Computed values

zinc-blende gallium antimonide in F-43m, No. 216, point defect Mn_i by DD-RSH-CAM -> closest manganese–gallium distance, charge state +2 2.75 Å, closest manganese–gallium distance, charge state +1 2.66 Å, closest manganese–gallium distance, charge state 0 2.66 Å